Relaxed structures from a DFT study of atomic H adsorbed on Ni/Si-terminated NiSi(111) precovered with 2.6 H per nm²

They can include metastable forms and reference structures, such as a clean host or a free molecule. Learned potentials proposed many of the starting structures, and made any amorphous part.

A slab (H4Ni42Si48), relaxed in rev-vdW-DF2 with the first 51 atoms held:
94
Lattice="12.2077 0 0 -3.6401 9.4845 0 0 0 22.5" pbc="T T F"
Si 10.925 0.632 6
Si 5.643 3.794 6
Si 0.36 6.955 6
Ni 10.224 2.833 6.214
Ni 4.942 5.995 6.214
Ni -0.341 9.156 6.214
Si 5.426 0.475 6.349
Si 0.144 3.637 6.349
Si 7.069 6.798 6.349
Si 1.746 1.488 6.425
Si 8.671 4.65 6.425
Si 3.389 7.811 6.425
Ni 3.874 2.291 6.56
Ni -1.409 5.453 6.56
Ni 5.516 8.614 6.56
Si 8.455 1.331 6.774
Si 3.172 4.492 6.774
Si -2.11 7.654 6.774
Ni 6.365 2.25 7.511
Ni 1.083 5.412 7.511
Ni 8.008 8.573 7.511
Ni -0.119 1.743 7.78
Ni 6.806 4.905 7.78
Ni 1.523 8.066 7.78
Si 9.998 2.662 8.517
Si 4.716 5.824 8.517
Si -0.567 8.985 8.517
Ni 2.372 1.702 8.731
Ni 9.297 4.863 8.731
Ni 4.015 8.025 8.731
Si 6.102 0.357 8.942
Si 4.499 2.505 8.866
Si 0.82 3.518 8.942
Si -0.783 5.667 8.866
Si 7.745 6.68 8.942
Si 6.142 8.828 8.866
Ni 8.229 1.16 9.077
Ni 2.947 4.321 9.077
Ni -2.336 7.483 9.077
Si 0.603 0.2 9.291
Si 7.528 3.361 9.291
Si 2.246 6.522 9.291
Ni 10.721 1.119 10.028
Ni 5.438 4.28 10.028
Ni 0.156 7.441 10.028
Ni 4.236 0.612 10.297
Ni -1.046 3.773 10.297
Ni 5.879 6.934 10.297
Si 2.147 1.531 11.033
Si 9.072 4.692 11.033
Si 3.789 7.854 11.033
Ni 1.423 3.732 11.249
Ni 8.357 6.898 11.247
Ni 6.695 0.57 11.286
Si 8.854 1.343 11.431
Si 5.157 2.389 11.429
Si 3.568 4.514 11.434
Si -1.701 7.683 11.427
Si -0.115 5.544 11.473
Ni 2.027 6.321 11.548
Si 6.807 8.709 11.473
Ni 0.383 0.012 11.584
Ni 7.317 3.173 11.58
Si 6.629 5.386 11.743
Si -0.308 2.221 11.762
Si 1.31 8.531 11.776
Ni 9.791 3.133 12.573
Ni -0.811 9.473 12.605
Ni 4.465 6.252 12.67
Ni 3.281 2.64 12.817
Ni -2.001 5.777 12.833
Ni 4.908 8.925 12.842
Ni 5.774 2.473 13.616
Si 8.174 6.602 13.649
Si 6.495 0.233 13.674
Si 1.252 3.422 13.658
Ni 0.488 5.685 13.678
Ni 7.371 8.824 13.688
Si 2.56 6.606 13.849
Ni -0.502 1.841 13.923
Ni 6.492 4.969 13.891
Si 0.928 0.066 13.956
Si 9.515 1.197 13.998
Si 7.893 3.162 13.951
Si -1.09 7.523 14.007
Ni 1.055 8.244 13.957
Si 4.312 4.27 14.099
Si 4.109 1.034 14.289
Si -1.119 4.118 14.265
Si 5.797 7.245 14.283
H 3.747 4.488 15.479
H 3.703 1.096 15.737
H -1.515 4.128 15.717
H 5.432 7.248 15.742

A slab (H4Ni42Si48), relaxed in rev-vdW-DF2 with the first 51 atoms held:
94
Lattice="12.2077 0 0 -3.6401 9.4845 0 0 0 22.5" pbc="T T F"
Si 10.925 0.632 6
Si 5.643 3.794 6
Si 0.36 6.955 6
Ni 10.224 2.833 6.214
Ni 4.942 5.995 6.214
Ni -0.341 9.156 6.214
Si 5.426 0.475 6.349
Si 0.144 3.637 6.349
Si 7.069 6.798 6.349
Si 1.746 1.488 6.425
Si 8.671 4.65 6.425
Si 3.389 7.811 6.425
Ni 3.874 2.291 6.56
Ni -1.409 5.453 6.56
Ni 5.516 8.614 6.56
Si 8.455 1.331 6.774
Si 3.172 4.492 6.774
Si -2.11 7.654 6.774
Ni 6.365 2.25 7.511
Ni 1.083 5.412 7.511
Ni 8.008 8.573 7.511
Ni -0.119 1.743 7.78
Ni 6.806 4.905 7.78
Ni 1.523 8.066 7.78
Si 9.998 2.662 8.517
Si 4.716 5.824 8.517
Si -0.567 8.985 8.517
Ni 2.372 1.702 8.731
Ni 9.297 4.863 8.731
Ni 4.015 8.025 8.731
Si 6.102 0.357 8.942
Si 4.499 2.505 8.866
Si 0.82 3.518 8.942
Si -0.783 5.667 8.866
Si 7.745 6.68 8.942
Si 6.142 8.828 8.866
Ni 8.229 1.16 9.077
Ni 2.947 4.321 9.077
Ni -2.336 7.483 9.077
Si 0.603 0.2 9.291
Si 7.528 3.361 9.291
Si 2.246 6.522 9.291
Ni 10.721 1.119 10.028
Ni 5.438 4.28 10.028
Ni 0.156 7.441 10.028
Ni 4.236 0.612 10.297
Ni -1.046 3.773 10.297
Ni 5.879 6.934 10.297
Si 2.147 1.531 11.033
Si 9.072 4.692 11.033
Si 3.789 7.854 11.033
Ni 6.705 0.572 11.24
Ni 1.423 3.733 11.275
Ni 8.348 6.892 11.268
Si 8.852 1.35 11.423
Si 3.573 4.513 11.426
Si -0.122 5.549 11.44
Si -1.711 7.685 11.429
Si 5.157 2.387 11.466
Si 6.798 8.708 11.468
Ni 0.378 0.012 11.583
Ni 7.301 3.172 11.588
Ni 2.024 6.359 11.622
Si -0.318 2.217 11.761
Si 6.606 5.382 11.767
Si 1.33 8.552 11.764
Ni 9.777 3.131 12.564
Ni 4.489 6.292 12.578
Ni -0.774 9.459 12.587
Ni 3.271 2.62 12.836
Ni -2.007 5.781 12.825
Ni 4.9 8.946 12.831
Si 6.541 0.352 13.623
Ni 0.423 5.615 13.647
Ni 5.732 2.524 13.686
Si 1.214 3.376 13.669
Si 8.153 6.577 13.665
Ni 7.377 8.812 13.675
Si 0.948 0.02 13.939
Ni -0.508 1.806 13.921
Si 7.883 3.21 13.944
Ni 6.435 4.996 13.931
Ni 1.188 8.116 13.944
Si 9.501 1.206 14.012
Si 4.248 4.354 14.027
Si 2.565 6.165 13.963
Si -1.037 7.512 14.005
Si 4.148 0.949 14.272
Si -1.17 4.086 14.268
Si 5.764 7.277 14.264
H 2.497 7.58 14.831
H 3.771 0.954 15.729
H 10.621 4.108 15.714
H 5.353 7.299 15.713

A slab (H4Ni42Si48), relaxed in rev-vdW-DF2 with the first 51 atoms held:
94
Lattice="12.2077 0 0 -3.6401 9.4845 0 0 0 22.5" pbc="T T F"
Si 10.925 0.632 6
Si 5.643 3.794 6
Si 0.36 6.955 6
Ni 10.224 2.833 6.214
Ni 4.942 5.995 6.214
Ni -0.341 9.156 6.214
Si 5.426 0.475 6.349
Si 0.144 3.637 6.349
Si 7.069 6.798 6.349
Si 1.746 1.488 6.425
Si 8.671 4.65 6.425
Si 3.389 7.811 6.425
Ni 3.874 2.291 6.56
Ni -1.409 5.453 6.56
Ni 5.516 8.614 6.56
Si 8.455 1.331 6.774
Si 3.172 4.492 6.774
Si -2.11 7.654 6.774
Ni 6.365 2.25 7.511
Ni 1.083 5.412 7.511
Ni 8.008 8.573 7.511
Ni -0.119 1.743 7.78
Ni 6.806 4.905 7.78
Ni 1.523 8.066 7.78
Si 9.998 2.662 8.517
Si 4.716 5.824 8.517
Si -0.567 8.985 8.517
Ni 2.372 1.702 8.731
Ni 9.297 4.863 8.731
Ni 4.015 8.025 8.731
Si 6.102 0.357 8.942
Si 4.499 2.505 8.866
Si 0.82 3.518 8.942
Si -0.783 5.667 8.866
Si 7.745 6.68 8.942
Si 6.142 8.828 8.866
Ni 8.229 1.16 9.077
Ni 2.947 4.321 9.077
Ni -2.336 7.483 9.077
Si 0.603 0.2 9.291
Si 7.528 3.361 9.291
Si 2.246 6.522 9.291
Ni 10.721 1.119 10.028
Ni 5.438 4.28 10.028
Ni 0.156 7.441 10.028
Ni 4.236 0.612 10.297
Ni -1.046 3.773 10.297
Ni 5.879 6.934 10.297
Si 2.147 1.531 11.033
Si 9.072 4.692 11.033
Si 3.789 7.854 11.033
Ni 6.705 0.571 11.24
Ni 1.424 3.733 11.275
Ni 8.348 6.892 11.267
Si 8.852 1.349 11.423
Si 3.573 4.513 11.426
Si -0.123 5.549 11.441
Si -1.712 7.684 11.428
Si 5.157 2.387 11.466
Si 6.798 8.708 11.468
Ni 0.378 0.012 11.583
Ni 7.301 3.171 11.589
Ni 2.023 6.358 11.622
Si -0.318 2.217 11.76
Si 6.606 5.382 11.766
Si 1.329 8.552 11.764
Ni 9.777 3.131 12.564
Ni 4.489 6.293 12.579
Ni -0.774 9.459 12.587
Ni 3.271 2.62 12.837
Ni -2.007 5.781 12.826
Ni 4.9 8.946 12.834
Si 6.539 0.351 13.622
Ni 0.422 5.615 13.648
Ni 5.732 2.523 13.687
Si 1.216 3.377 13.67
Si 8.154 6.577 13.666
Ni 7.379 8.812 13.674
Si 0.948 0.021 13.941
Ni -0.507 1.807 13.921
Si 7.884 3.212 13.944
Ni 6.434 4.996 13.931
Ni 1.187 8.118 13.945
Si 9.502 1.207 14.011
Si 4.249 4.354 14.028
Si 2.564 6.166 13.963
Si -1.037 7.513 14.005
Si 4.146 0.949 14.274
Si -1.169 4.085 14.268
Si 5.766 7.277 14.264
H 2.492 7.581 14.833
H 3.769 0.954 15.73
H 10.624 4.104 15.714
H 5.364 7.295 15.715

A slab (H4Ni42Si48), relaxed in rev-vdW-DF2 with the first 51 atoms held:
94
Lattice="12.2077 0 0 -3.6401 9.4845 0 0 0 22.5" pbc="T T F"
Si 10.925 0.632 6
Si 5.643 3.794 6
Si 0.36 6.955 6
Ni 10.224 2.833 6.214
Ni 4.942 5.995 6.214
Ni -0.341 9.156 6.214
Si 5.426 0.475 6.349
Si 0.144 3.637 6.349
Si 7.069 6.798 6.349
Si 1.746 1.488 6.425
Si 8.671 4.65 6.425
Si 3.389 7.811 6.425
Ni 3.874 2.291 6.56
Ni -1.409 5.453 6.56
Ni 5.516 8.614 6.56
Si 8.455 1.331 6.774
Si 3.172 4.492 6.774
Si -2.11 7.654 6.774
Ni 6.365 2.25 7.511
Ni 1.083 5.412 7.511
Ni 8.008 8.573 7.511
Ni -0.119 1.743 7.78
Ni 6.806 4.905 7.78
Ni 1.523 8.066 7.78
Si 9.998 2.662 8.517
Si 4.716 5.824 8.517
Si -0.567 8.985 8.517
Ni 2.372 1.702 8.731
Ni 9.297 4.863 8.731
Ni 4.015 8.025 8.731
Si 6.102 0.357 8.942
Si 4.499 2.505 8.866
Si 0.82 3.518 8.942
Si -0.783 5.667 8.866
Si 7.745 6.68 8.942
Si 6.142 8.828 8.866
Ni 8.229 1.16 9.077
Ni 2.947 4.321 9.077
Ni -2.336 7.483 9.077
Si 0.603 0.2 9.291
Si 7.528 3.361 9.291
Si 2.246 6.522 9.291
Ni 10.721 1.119 10.028
Ni 5.438 4.28 10.028
Ni 0.156 7.441 10.028
Ni 4.236 0.612 10.297
Ni -1.046 3.773 10.297
Ni 5.879 6.934 10.297
Si 2.147 1.531 11.033
Si 9.072 4.692 11.033
Si 3.789 7.854 11.033
Ni 6.71 0.566 11.282
Ni 1.411 3.722 11.287
Ni 8.337 6.899 11.284
Si 8.852 1.363 11.398
Si 3.57 4.512 11.432
Si -1.713 7.67 11.424
Si 6.786 8.714 11.429
Si 5.155 2.383 11.461
Si -0.116 5.547 11.456
Ni 0.382 0.002 11.564
Ni 7.301 3.171 11.586
Ni 2.029 6.33 11.584
Si -0.326 2.204 11.792
Si 6.602 5.378 11.766
Si 1.326 8.538 11.763
Ni 9.78 3.134 12.562
Ni 4.495 6.298 12.59
Ni -0.787 9.452 12.57
Ni 3.264 2.614 12.837
Ni -2.003 5.772 12.816
Ni 4.929 8.967 12.867
Ni 7.427 8.744 13.578
Si 6.494 0.232 13.672
Ni 5.729 2.475 13.667
Si 1.221 3.404 13.687
Ni 0.458 5.644 13.665
Si 8.17 6.523 13.675
Si 0.959 0.048 13.908
Si 7.864 3.189 13.94
Ni 6.422 4.972 13.932
Si 2.585 6.347 13.945
Ni 1.138 8.134 13.925
Si 9.464 1.255 13.999
Ni -0.531 1.826 14.001
Si 4.228 4.349 14.012
Si -1.054 7.506 13.998
Si 4.126 0.936 14.272
Si -1.162 4.124 14.278
Si 5.798 7.27 14.27
H 10.561 1.518 15.219
H 3.709 0.945 15.718
H -1.6 4.21 15.714
H 5.409 7.289 15.725
